Computed values

HSE06+rVV10 on r²SCAN+rVV10 geometries gives one Ag atom on free-standing graphene with a divacancy whose 4 rim atoms are replaced by N (remark: the same calculation in r2SCAN+rVV10 missed its lab check) an E_bind at the most favourable binding site, free-atom reference, positive when bound of 2.22 eV, an energy at the top of the pass-through barrier, relative to the atom far from the sheet of -1.92 eV, an energy change from an adatom on the pristine sheet to the most stable site of -2.04 eV and an energy at the through-sheet saddle point with respect to an adatom on the defect-free sheet of -1.74 eV.
r2SCAN predicts that an In atom (bonded to 4 O; to 6 O without the defect; 2.52 Å from the defect) at an O vacancy holding one H (charge +1; as H on metal; the missing O was bonded to 3 In and 1 Ga; nearest metals In at 1.9 Å, In at 2.5 Å, In at 2.6 Å, Ga at 2.7 Å and Zn at 3.0 Å) in amorphous In-Ga-Zn-O (In:Ga:Zn = 1:2:1) (remark: not checked against measurements; a learned potential made the glass; includes a lasting rearrangement of the glass; without the cell's charged background, about 0.2 eV higher per unit of positive charge; with the core hole its sign may differ) has an In 1s binding energy shift without final-state effects, relative to the In average in the defect-free film of 0.51 eV and an initial-state In 1s core-level binding energy shift relative to the same atom in the defect-free structure of 0.56 eV.
PBEsol predicts that pseudomorphic Pd on O-terminated TiN(111) (1 ML O at the next N positions) (remark: the same calculation in r2SCAN+rVV10 missed its lab check on wetting; an idealized termination) has a formation energy per atom of monolayer 1 relative to the unstrained bulk metal (negative = wetting) of 1.57 eV, a formation energy per atom of monolayer 2 relative to the unstrained bulk metal of 0.05 eV, a formation energy per atom of monolayer 3 relative to the unstrained bulk metal of 0.08 eV, a Δγ for the first monolayer, bulk-metal reference of 3.26 J m⁻² and an E_b(1 ML) = (E_slab + N E_atom − E_ML/slab)/N of 2.87 eV.
r2SCAN predicts that an O atom (bonded to 1 In, 2 Ga and 1 Zn; 2.83 Å from the defect) at an O vacancy holding one H (charge -1; as H on metal; the missing O was bonded to 2 In and 1 Ga; nearest metals Zn at 1.5 Å, In at 1.9 Å, Zn at 2.1 Å, Zn at 2.6 Å and Ga at 3.0 Å) in InGaZnO₄ (amorphous, quench rate = 270 K/ps) (remark: not checked against measurements; a learned potential made the glass; metals trap two of the electrons, and in HSE06 such forms are almost never as stable as charge +1; includes a lasting rearrangement of the glass; without the cell's charged background, about 0.2 eV higher per unit of positive charge; with the core hole its sign may differ) has an O 1s binding energy shift without final-state effects, relative to the O average in the defect-free film of 0.60 eV and an initial-state O 1s core-level binding energy shift relative to the same atom in the defect-free structure of -0.07 eV.
PBEsol on HSE06 geometries gives the model's 26 Si atoms bonded to four O in the amorphous SiO2 in a stack of SiO2 on the polar faces of GaN (remark: atoms' shifts narrowly missed their lab check; one small model of the interface; the frozen core made Si's shifts 12% too large in test molecules) an avg. initial-state Si 2p CLS vs. mean BE in the a-SiO₂ interior of -0.10 eV, a min. initial-state Si 2p CLS (vs. a-SiO₂ interior average) of -0.67 eV and an upper end of the range of initial-state Si 2p binding-energy shifts from the average line inside the a-SiO₂ of 0.34 eV.
CCSD(T)//ωB97X-D3(BJ) gives the gas-phase dissociation nPrCHO → CH2CH2CHO + CH3 (parent molecule: butanal) (remark: not checked against measurements) a bond cleavage energy at 0 K of 3.77 eV.
RPBE//rev-vdW-DF2 predicts that the step in which adsorbed CCHCHCHC(C)O and adsorbed O react to give adsorbed CCHCHCC(C)O and adsorbed OH on Ir(211) (remark: not checked against measurements) has a Δ_rE for separately adsorbed species of 0.02 eV.
rev-vdW-DF2 gives SiCl₃F(ads) → SiCl₂F(ads) + Cl(ads) on Si-terminated IrSi(011) (axes b < a < c) (remark: this method missed its lab check) a forward activation barrier from the adsorbed reactant of 0.74 eV and an E_a,app (from the gas-phase reactant) of 0.32 eV.
ωB97M-V//ωB97X-D3(BJ) predicts that the gas-phase dissociation AsFCl2⁻ → AsFCl⁻ + Cl (remark: not checked against measurements) has an energy change on dissociation at 0 K of 3.45 eV.
ωB97M-V//ωB97X-D3(BJ) predicts that anion fragmentation (Co(SiCl₃)(CO)₄⁻ → Co(CO)₄ + SiCl₃⁻, gas phase) (remark: not checked against measurements; the double hybrid and the other functionals disagree) has an energy change on dissociation at 0 K of 0.99 eV.
rev-vdW-DF2 predicts that the reaction consuming 2 Ru(CO)₅(g) and 3 SiH₃N(CH₃)₂(g) and releasing 3 CH₃NCH₂(g), 10 CO(g) and 6 H₂(g) per Ru₂Si₃(s) formed (remark: this method missed its lab check, putting depositions too far uphill) has a reaction energy without zero-point or thermal corrections of 7.69 eV, a Gibbs reaction energy at 200 °C, all gases at 1 bar each of -2.23 eV, a Gibbs reaction energy at 300 °C, all gases at 1 bar each of -4.04 eV and a Gibbs reaction energy at 400 °C, all gases at 1 bar each of -5.84 eV.
RPBE//r²SCAN+rVV10 predicts that the reaction N (adatom) + As (top layer) → N (top layer) + As (adatom) (an adatom's exchange into the top layer) on GaAs(110) surface without adsorbates (surface supercell of 1.35 nm²) (remark: not checked against measurements) has an activation barrier relative to an intermediate of 1.17 eV and a reverse reaction barrier of 1.33 eV.
ωB97M-V/SMD//B3LYP-D4 with 12 explicit outer waters plus a DLPNO-CCSD(T) correction found without them gives the aqueous equilibrium [Ge(OH)6]²⁻ + H2O2 ⇌ [Ge(HO2)(OH)5]²⁻ + H2O (ligand, in any protonation state: peroxide) (remark: not checked against measurements, and ωB97M-V/SMD's mean absolute error on binding constants is 1.8 log units) a log_10 K (25 °C) of 4.1.
ωB97X-D3(BJ) predicts that an intermediate in the gas-phase formation of RuHCl(CO)₃ and BH₂Cl from RuCl₂(CO)₃ and BH₃ via ligand exchange (S = 0, new bonds formed and old bonds not yet broken) has a Ru-Cl internuclear distance for the bond broken in going from reactants to products of 2.40 Å, a Ru-Cl Mayer bond order (bond broken by the reaction) of 0.52, a B-H internuclear distance for the bond broken in going from reactants to products of 1.37 Å, a B-H Mayer bond order (bond broken by the reaction) of 0.49, a Ru–H separation for the bond created by the reaction of 1.72 Å and a Ru-H Mayer bond order (bond formed by the reaction) of 0.43.
HSE06 gives interstitial Mg in Al7BN8 in Cm (an ordered alloy, with the pure elements as reservoirs) (remark: a lower state may be missing; not checked against measurements) a ΔH_f (E_F = E_VBM + E_g/2) of 1.86 eV, a favoured charge state with the Fermi energy at the middle of the band gap of 2 e and a formation energy (charge +2, Fermi level at VBM) of -3.19 eV.
r²SCAN+rVV10 predicts that initially clean monoclinic ZrO₂(-111) with 6.8 O per nm² each replaced by 2 Cl (cell area 1.33 nm²) (remark: a rebuilt layer, which a real surface needn't reach; from a provisional projection) has an ICOHP(Cl-Zr), mean for added Cl bonded to 2 Zr of -3.15 eV and an average Cl–Zr ICOBI of added Cl atoms coordinated to 2 Zr of 0.50.